DFT results

- monoclinic Zn7MgHg2Se2Te8 [Cm]: DFT (PBEsol) (remark: doubtful: the gap is so narrow that the bands may be inverted) reciprocal of the direction-averaged inverse hole effective mass 0.117 mₑ
- triclinic Cd2Cu4SiGeSe4Te4 [P1]: DFT (r2SCAN) reciprocal of the direction-averaged inverse hole effective mass 0.167 mₑ, enthalpy of mixing ΔH_mix from the C2 end members Cu2CdSiSe2Te2 and Cu2CdGeSe2Te2 0.710 meV/atom
- cubic Ba2PoMnO6 [Fm-3m]: hybrid DFT (HSE06) (remark: not the ground state) reciprocal of the direction-averaged inverse hole effective mass 0.135 mₑ, maximum spin magnetic moment on a single atom 2.875 μ_B
- orthorhombic Sn2Ca2SrBa [Pmn2_1]: DFT (PBEsol) (remark: doubtful: the gap is so narrow that the bands may be inverted) reciprocal of the direction-averaged inverse hole effective mass 0.348 mₑ
- W4SeS2Te5 [Cm]: r2SCAN+rVV10 reciprocal of the direction-averaged inverse hole effective mass 1.508 mₑ, enthalpy of mixing ΔH_mix from the Cm end members W4Se3Te5 and W4S3Te5 1.208 meV/atom
- rhombohedral Cd2Mg2KAs3 [R-3m]: DFT (r2SCAN) reciprocal of the direction-averaged inverse hole effective mass 0.120 mₑ
- monoclinic Ga5InTeSe5 [Cm]: r2SCAN+rVV10 reciprocal of the direction-averaged inverse hole effective mass 0.288 mₑ
- monoclinic Sb2SeTe2 [P2_1/m]: r2SCAN+D3(BJ) reciprocal of the direction-averaged inverse hole effective mass 0.132 mₑ
- Al5GaSe6 [Cm]: DFT (LDA) reciprocal of the direction-averaged inverse hole effective mass 0.332 mₑ, enthalpy of mixing ΔH_mix from the R-3m end members GaSe and AlSe -3.653 meV/atom
- HfZr2TiS4O4 [C2]: rMS-RPBEl reciprocal of the direction-averaged inverse hole effective mass 0.345 mₑ
- tetragonal Sr3BaS4 [P4/mmm]: BEEF-vdW reciprocal of the direction-averaged inverse hole effective mass 0.584 mₑ
- tetragonal AuCsH3 [I4/mmm]: DFT (r2SCAN) reciprocal of the direction-averaged inverse hole effective mass 0.626 mₑ
- orthorhombic GeSSe [Pccm]: DFT (LDA) (remark: doubtful) reciprocal of the direction-averaged inverse hole effective mass 4.707 mₑ
- Mo2S2SeTe [Pm]: DFT (r2SCAN) reciprocal of the direction-averaged inverse hole effective mass 1.065 mₑ
- tetragonal Cu4Y4O4SeS3 [I4mm]: hybrid DFT (HSE06) reciprocal of the direction-averaged inverse hole effective mass 0.711 mₑ, enthalpy of mixing ΔH_mix from the P4/nmm end members YCuOSe and YCuOS 2.115 meV/atom
- monoclinic Ag2CaBa2S4 [C2/m]: vdW-DF-C09 reciprocal of the direction-averaged inverse hole effective mass 0.549 mₑ
- trigonal Hf2ZrSe6 [P-31m]: DFT (LDA) reciprocal of the direction-averaged inverse hole effective mass 0.282 mₑ
- orthorhombic WMnGa2O8 [Cmmm]: DFT (r2SCAN) (remark: doubtful) reciprocal of the direction-averaged inverse hole effective mass 2.851 mₑ
- monoclinic SnSe [P2_1/m], 2D sheet, layer number N = 1: r2SCAN+rVV10 (remark: doubtful: the cells may differ in a second way, such as a distortion that only some of them made, so their differences needn't come from the stated change) reciprocal of the direction-averaged inverse hole effective mass 0.108 mₑ
- triclinic AlGa4InAs2N4 [P1]: DFT (PBEsol) reciprocal of the direction-averaged inverse hole effective mass 0.891 mₑ, enthalpy of mixing ΔH_mix from the P3 end members InGa4AlN6 and InGa4AlAs6 119.1 meV/atom
- monoclinic AlGa4As5 [Cm]: DFT (LDA) reciprocal of the direction-averaged inverse hole effective mass 0.088 mₑ
- SrTcO3 [C2/m]: BLYP reciprocal of the direction-averaged inverse hole effective mass 2.211 mₑ
- Mg2NbIr [F-43m]: DFT (r2SCAN) reciprocal of the direction-averaged inverse hole effective mass 0.478 mₑ
- monoclinic Zn3BeSeTe3 [Cm]: HISS reciprocal of the direction-averaged inverse hole effective mass 0.333 mₑ, polycrystalline shear modulus in the Voigt-Reuss-Hill approximation 30.46 GPa, Young's modulus (Voigt–Reuss–Hill average) 77.58 GPa, ν_VRH 0.273, longitudinal sound velocity v_l (polycrystalline) 4.236 km/s, isotropic aggregate V_S 2.365 km/s
- tetragonal K2SBr5Cl [I4mm]: MS0 reciprocal of the direction-averaged inverse hole effective mass 1.757 mₑ
- orthorhombic GaInAl2P3Sb [Amm2]: DFT (PBEsol) reciprocal of the direction-averaged inverse hole effective mass 0.186 mₑ, polycrystalline shear modulus in the Voigt-Reuss-Hill approximation 37.76 GPa, Young's modulus (Voigt–Reuss–Hill average) 96.29 GPa, maximum phonon frequency at Γ (simulation cell) 417.5 1/cm, enthalpy of mixing ΔH_mix from the Amm2 end members In3GaP3Sb and Al3GaP3Sb -8.730 meV/atom, ν_VRH 0.275
- orthorhombic SiC [Cmc2_1]: DFT (r2SCAN) reciprocal of the direction-averaged inverse hole effective mass 0.599 mₑ [experiment: SiC (phase not stated): hole mass 1 m_e (mean value)]
- InGa2AlO6 [R-3]: PBEsol+D3 reciprocal of the direction-averaged inverse hole effective mass 1.890 mₑ
- tetragonal NiRb2Br5 [I4mm]: DFT (r2SCAN) (remark: doubtful) reciprocal of the direction-averaged inverse hole effective mass 1.625 mₑ
- orthorhombic SnO [Pca2_1], 2D sheet, layer number N = 1: r2SCAN+rVV10 reciprocal of the direction-averaged inverse hole effective mass 0.927 mₑ
- monoclinic Al3B5N5P3 [Cm], 2D sheet, layer number N = 1: DFT (LDA) reciprocal of the direction-averaged inverse hole effective mass 0.324 mₑ
- trigonal Cd2ZnBe3Se3Te3 [P31m]: DFT (LDA) reciprocal of the direction-averaged inverse hole effective mass 0.303 mₑ